Computed values

r2SCAN+rVV10 gives MoCl5 adsorbed on a full inhibitor layer of butylphosphonic acid (bound by BuPO3H2 + OH* → PC4H10O3* + H2O; 3.4 per nm²), less one molecule per cell, on amorphous SiO2 with 4.1×10¹⁴ OH/cm² (1.45 nm² cell) (remark: not checked against measurements; one patch of a glass that a learned potential made; the slab has a lower form) a molecular adsorption energy (negative if bound) of -1.66 eV. optB88-vdW//r2SCAN+rVV10 gives tricarbonyl(1,3-cyclohexadiene)ruthenium adsorbed on a full inhibitor layer of trimethoxy(propyl)silane (bound by Si(nPr)(OMe)3 → SiC6H15O3* + ½ H2; 1.9 per nm²) on bare Ru(0001) slab (1.57 nm² cell) (remark: not checked against measurements; it binds more strongly between the inhibitors) a molecular adsorption energy (negative if bound) of -0.83 eV. RPBE//r2SCAN+rVV10 gives bis(cyclopentadienyl)ruthenium adsorbed on TiN(111), with a full layer of F in the places of the next N (0.93 nm² cell) (remark: not checked against measurements) a molecular adsorption energy (negative if bound) of 0.22 eV. ωB97M-V//r2SCAN+rVV10 gives trichloro(cyclopentadienyl)hafnium adsorbed on amorphous Si3N4 surface with 4.3 NH2 nm⁻² and 4.3 NH nm⁻² (1.16 nm² cell) (remark: not checked against measurements; one patch of a glass that a learned potential made; the slab has a lower form) a molecular adsorption energy (negative if bound) of -1.64 eV. rev-vdW-DF2//r2SCAN+rVV10 gives tetrakis(dimethylamido)hafnium adsorbed on a full inhibitor layer of 1-hexyne (bound by BuCCH → C6H9* + ½ H2; 5.4 per nm²), less one molecule per cell, on bare W(110) slab (1.48 nm² cell) (remark: not checked against measurements) a molecular adsorption energy (negative if bound) of -0.48 eV. ωB97M-V//r2SCAN+rVV10 predicts that bis(ethylcyclopentadienyl)ruthenium adsorbed on a full inhibitor layer of (dimethylamino)trimethylsilane (bound by SiMe3(NMe2) → SiC4H12N* + CH3*; 0.9 per nm²) on bare amorphous Al2O3 (1.11 nm² cell) (remark: not checked against measurements; one patch of a glass that a learned potential made) has a molecular adsorption energy (negative if bound) of -1.39 eV. optB88-vdW//r2SCAN+rVV10 gives MoO2Cl2 adsorbed on a full inhibitor layer of butanal (bound by butanal → C4H7O* + ½ H2; 5.9 per nm²), less one molecule per cell, on bare Mo(110) slab (1.54 nm² cell) (remark: not checked against measurements; the adsorbed precursor is ionized, so this holds only at about one per cell) a molecular adsorption energy (negative if bound) of -0.85 eV.